DFT results

We ran HSE on oxygen vacancy (V_O) close to the interface between amorphous Al2O3 and amorphous In3GaZn2O8 (a-Al2O3 side, 2.0 Å from interface 1, local coordination 2 Al + 1 In) (remark: one site in one model; one charge is only metastable; a nearby site is lower; a lower state of another sort isn't counted; includes a wider rearrangement of the stack; not converged with the cell's size; a lower structure may be missing; this method missed its lab check) and found that its (+2/0) charge transition level above the VBM of amorphous Al2O3 is 2.65 eV and its (+2/0) charge transition level below the CBM of amorphous Al2O3 is 2.79 eV.